Task: estimate the DFT-PBE result for a two-dimensional crystal of Cu2Te4BrCl.
Answer: mixing energy relative to isostructural CuTe2Cl and CuTe2Br sheets 0.116 meV atom⁻¹

Task: estimate the DFT-HSE06 result for a (100) slab of Hg2MgSTe2 [#44] (6.7 Å film).
Answer: ionization potential (IP) 5.5 eV